Computed values

With rigid-ion Morse (force field), we obtain for ordered Sn₀.₇₅Si₀.₂₅O₂ [Pmmm, No. 47] (Pmmm chemical order, 0% hetero-pairs) an energy relative to the Immm ordering of 20.18 meV atom⁻¹.

Calculations on Hf3TiO8 [Pmm2] with SevenNet-0 (machine-learned potential) yield an energy relative to the Immm ordering of 2.252 meV atom⁻¹.